Computed values

Q: What does DFT-r2SCAN give for the Shockley partial of 30° character in BAs (space group F-43m, no. 216) (Burgers vector 1/6⟨112⟩, line along ⟨110⟩, glide plane (111), core structure: glide set, with its core atoms paired along the line, dipole array with cores 16 Å apart) (remark: not checked against measurements)?
A: The minimum B-As bond length at the B core is 2.00 Å, the maximum B–As bond length at the B core is 2.19 Å and the B-B bond length at the B core is 1.82 Å.